First-principles data

Q: What does r2SCAN on HSE06 geometries give for the Cl$_{C}$ defect in cubic diamond (C) (charge +1, spin 1, about C2v symmetry, nucleus: Cl with 4 C at 1.69 to 2.03 Å, part of the defect, 2.03 Å from the atom with the most spin) (remark: the isotropic part lacks core polarization; in a test radical the isotropic part was over 25% off the all-electron value)?
A: The isotropic ³⁵Cl hyperfine coupling a is 264 MHz and the axial ³⁵Cl hyperfine coupling b (A∥ = a + 2b) is -8.77 MHz.

Q: What does HSE06 hybrid DFT give for a nearest-neighbor Cl$_{O}$–v$_{Al}$ pair in alpha-Al$_{2}$O$_{3}$ (charge -1, spin 1/2, about C1 symmetry, nucleus: Cl with 3 Al at 2.18 to 2.37 Å, part of the defect, 2.63 Å from the atom with the most spin) (remark: the isotropic part lacks core polarization; in a test radical the isotropic part was over 25% off the all-electron value)?
A: The isotropic ³⁵Cl hyperfine coupling a is 41.6 MHz and the axial ³⁵Cl hyperfine coupling b (A∥ = a + 2b) is 12.4 MHz.

Q: What does HSE06 hybrid DFT give for a nearest-neighbor Cl$_{C}$–v$_{Si}$ pair in 4H-SiC (space group No. 186) (4H polytype, charge +2, spin 3/2, on the hexagonal site of Si and the quasi-cubic site of C, about Cs symmetry, nucleus: Cl with 3 Si at 2.29 to 2.34 Å, part of the defect, 3.04 Å from the atom with the most spin) (remark: a state with opposed spins is lower; the ground state is unsure; the isotropic part lacks core polarization; in a test radical the isotropic part was over 25% off the all-electron value)?
A: The isotropic ³⁵Cl hyperfine coupling a is 18.4 MHz and the axial ³⁵Cl hyperfine coupling b (A∥ = a + 2b) is 2.00 MHz.

Task: estimate the PBEsol on HSE06 geometries result for a nearest-neighbor S$_{Si}$–Cl$_{i}$ pair in diamond cubic Si (space group No. 227) (charge 0, spin 1/2, about Cs symmetry, nucleus: Cl with 1 Si at 2.09 Å, part of the defect, 2.76 Å from the atom with the most spin) (remark: the isotropic part lacks core polarization; in a test radical the isotropic part was over 25% off the all-electron value).
Answer: isotropic ³⁵Cl hyperfine coupling a 60.4 MHz and axial ³⁵Cl hyperfine coupling b (A∥ = a + 2b) -0.82 MHz